DFT results

1. Li2MnSnO4 [No. 74]: PBE+U E_f -2.1 eV/atom
2. Sr2LaNi4O8 [No. 38]: PBE+U volume per atom 14 Å3/atom
3. BaInO2I [Cmcm]: DFT (PBEsol) effective mass of electrons 0.36 m_e
4. LiGaCl4 [No. 12]: PBE+D3(BJ) a 11.86 Å, b lattice parameter 3.555 Å, lattice parameter c 6.117 Å, ρ_calc 2.871 g/cm³, mean nearest-neighbour (NN) spacing 2.382 Å, β (conventional cell) 101.5 degrees
5. MnAu2 [I4/mmm], +2.4% biaxial strain in the (001) plane: vdW-DF-cx volume per atom 16 Å3/atom
6. K2TaBiO6 [No. 123]: MACE-MPA-0 (machine-learned potential) (remark: without LO-TO splitting) highest Γ-point phonon frequency 690 cm⁻¹
7. InGaN2 [P3m1]: DFT-LDA volume per atom 13 Å3/atom
8. half-Heusler YPdBi: DFT (PBE) longitudinal sound speed in the polycrystalline material 3.802 km/s, transverse wave speed cT in a polycrystalline solid 2.046 km/s, elastic-constant Debye temperature TD 231.3 K
9. SrFe2TiO6 [P4/mmm]: CHGNet 0.3.0 (machine-learned potential) Hill shear modulus 72.59 GPa, Young's modulus (Voigt–Reuss–Hill average) 192.3 GPa, C11 291.4 GPa, C12 146.9 GPa, C13 112.0 GPa, C33 321.7 GPa
10. InAlSe3 [No. 8]: PBE+D3(BJ) effective mass of electrons 0.36 m_e
11. Ni2PI [P3m1]: MACE-MPA-0 (machine-learned potential) (remark: doubtful: it relaxed to a cell whose proportions differ from the given one's by over 8%) lowest zone-center optical phonon frequency (negative if imaginary) 68.98 cm⁻¹
12. PtPdS4 [P21/c]: DFT-LDA (remark: doubtful: it includes the strain energy of another functional's geometry) E_f -0.4 eV/atom
13. BiNbTe4 [P-6m2]: PBE+D3(BJ) ρ_calc 8.038 g/cm³, mean nearest-neighbour (NN) spacing 2.973 Å, a 3.668 Å, lattice parameter c 14.40 Å, Nb-site bond length averaged over the 6 nearest neighbours 2.797 Å
14. CaAg3 [I4/mmm]: PET-MAD-S 1.6 (machine-learned potential) E_f -0.2 eV/atom
15. NiO [Fm-3m]: RPBE (remark: not the ground state) electronic density of states near the Fermi level (within about 0.2 eV) 0.352 states/eV per atom, avg. Fermi velocity vF 2.405 10⁵ m/s, spin polarisation in the vicinity of the Fermi level 14.78 %, largest on-site spin moment 1.564 Bohr magnetons; vs experiment: ordered moment 1.9 μB (for Ni)
16. ReRu [No. 156]: DFT (PBEsol) volume per atom 14 Å3/atom